Within r2SCAN, with faces that a learned potential relaxed and DFT didn't, Li2Zr5O2 (R3m) is found to have an E_f (5 nm NP, from slabs relaxed by MLIP, not DFT) of -1.097 eV/atom.
Within r2SCAN+rVV10, with faces that a learned potential relaxed and DFT didn't, Ga7As5Se3 (P213) is found to have an E_f (5 nm NP, from slabs relaxed by MLIP, not DFT) of -0.371 eV/atom.
Within r2SCAN, with faces that a learned potential relaxed and DFT didn't, hexagonal Pt3Tl2 (P6_3/mmc, hexagonal) (face: (0 0 1)) is found to have an E_f (5 nm NP, from slabs relaxed by MLIP, not DFT) of 0.185 eV/atom.
Within PBEsol, with faces that a learned potential relaxed and DFT didn't, orthorhombic Sr5RuO8 (Pbam, orthorhombic) is found to have an E_f (5 nm NP, from slabs relaxed by MLIP, not DFT) of -2.236 eV/atom.
orthorhombic Ti13B12 (Cmmm, orthorhombic) was studied in r2SCAN, with faces that a learned potential relaxed and DFT didn't, where its E_f (5 nm NP, from slabs relaxed by MLIP, not DFT) equals -0.511 eV/atom.
Rb2Mg7Te8 (P-4m2) (face: (1 1 9)) was studied in r2SCAN+rVV10, with faces that a learned potential relaxed and DFT didn't, where its E_f (5 nm NP, from slabs relaxed by MLIP, not DFT) equals -0.952 eV/atom.
hexagonal Al2(TeO3)3 (P6_3/m, hexagonal) (face: (0 0 1)) was studied in r2SCAN, with faces that a learned potential relaxed and DFT didn't, where its E_f (5 nm NP, from slabs relaxed by MLIP, not DFT) equals -1.803 eV/atom.
orthorhombic gadolinium chromite (Pnma, orthorhombic) was studied in BEEF-vdW, with faces that a learned potential relaxed and DFT didn't, where its E_f (5 nm NP, from slabs relaxed by MLIP, not DFT) equals -2.640 eV/atom.